{"compound": "Li1 O2 Rb1 Zn1", "space_group": "P3m1", "method": "PBEsol+D3", "E_f [eV per atom]": -1.6}
{"compound": "Be2 Zn1", "space_group": "Fd3̄m", "method": "N12", "E_f [eV per atom]": 0.1}
{"compound": "La2 Mg1", "space_group": "P4/mmm", "method": "DFT-LDA", "remark": "doubtful: it includes the strain energy of another functional's geometry", "E_f [eV per atom]": -0.1}
{"compound": "Al2 Li2 S1 Se3", "space_group": "C2", "method": "DFT (PBEsol)", "E_f [eV per atom]": -1.1}